Simulation summary

Within strained cells' levels (r2SCAN, without spin-orbit coupling), SnGeTe₂ (#160) is found to have a hole deformation potential of 3.3 eV. α-Bi₂Te₃ (temperature: 600, bands: hse06, carriers: holes, doping: 19) was studied in strained cells' levels (r2SCAN, without spin-orbit coupling), where its hole deformation potential equals 4.2 eV. half-Heusler TiNiSi (temperature: 300, bands: hse06, carriers: holes, doping: 19) was studied in strained cells' levels (r2SCAN, without spin-orbit coupling), where its hole deformation potential equals 2.1 eV. Ag2HgP8 (P21/c) (temperature: 300, bands: hse06, carriers: holes, doping: 19) was studied in strained cells' levels (r2SCAN, without spin-orbit coupling), where its hole deformation potential equals 2.1 eV. Within strained cells' levels (r2SCAN, without spin-orbit coupling), HgCd2Te3 (Cmc21) (temperature: 600, bands: hse06, carriers: holes, doping: 19) is found to have a hole deformation potential of 2.4 eV. Ag2HgGeS4 (I-42m) (temperature: 900, bands: hse06, carriers: holes, doping: 19) was studied in strained cells' levels (r2SCAN, without spin-orbit coupling), where its hole deformation potential equals 2.8 eV. Within strained cells' levels (r2SCAN, without spin-orbit coupling), Cs₂Pd₃SnSe₆ (#166) (temperature: 300, bands: hse06, carriers: holes, doping: 19) is found to have a hole deformation potential of 0.6 eV. Within strained cells' levels (r2SCAN, without spin-orbit coupling), Tl2ZnSiTe4 (I-42m) (temperature: 900, bands: hse06, carriers: holes, doping: 19) is found to have a hole deformation potential of 2.5 eV. BiGeTe3 (R-3) (temperature: 600, bands: hse06, carriers: holes, doping: 19) was studied in strained cells' levels (r2SCAN, without spin-orbit coupling), where its hole deformation potential equals 2.6 eV. Within strained cells' levels (r2SCAN, without spin-orbit coupling), Sn5TeS4 (Cmc21) (temperature: 600, bands: hse06, carriers: holes, doping: 19) is found to have a hole deformation potential of 2.5 eV. BaSnS3 (Pnma) (temperature: 900, bands: hse06, carriers: holes, doping: 19) was studied in strained cells' levels (r2SCAN, without spin-orbit coupling), where its hole deformation potential equals 1.7 eV. Cd2Se3S (P21) (temperature: 600, bands: hse06, carriers: holes, doping: 19) was studied in strained cells' levels (r2SCAN, without spin-orbit coupling), where its hole deformation potential equals 2.2 eV. Within strained cells' levels (r2SCAN, without spin-orbit coupling), Ba₂AgP (#225) (temperature: 600, bands: hse06, carriers: holes, doping: 19) is found to have a hole deformation potential of 1.0 eV. Ge₂SeS (#160) (temperature: 600, bands: hse06, carriers: holes, doping: 19) was studied in strained cells' levels (r2SCAN, without spin-orbit coupling), where its hole deformation potential equals 4.9 eV. Within strained cells' levels (r2SCAN, without spin-orbit coupling), Ba₂ZnSe₃ (#62) (temperature: 300, bands: hse06, carriers: holes, doping: 19) is found to have a hole deformation potential of 0.8 eV. Within strained cells' levels (r2SCAN, without spin-orbit coupling), BiScTe₃ (#15) (temperature: 600, bands: hse06, carriers: holes, doping: 19) is found to have a hole deformation potential of 1.3 eV.